First-principles data

| crystal | space group | theory | theoretical minimum direct band gap [eV] |
|---|---|---|---|
| Ca9 Sb2 Si3 | P3̄m1, trigonal | HSE06 | 1.23 |
| As7 Rb3 | R3m, rhombohedral | HSE06 | 1.77 |
| F4 Na1 Ni1 | C2, monoclinic | r2SCAN+U | 1.15 |
| As3 Au1 Cu2 Sr3 | Cmcm, orthorhombic | HSE06 | 0.62 |